Simulation summary

Formula & Symmetry & Method & Remark & Mixing energy relative to Pd and Ir in the Fm$\bar{3}$m structure [meV atom⁻¹] \\
\hline
IrPd & P4/mmm & WC & doubtful: it includes the strain energy of another functional's geometry & 175.9 \\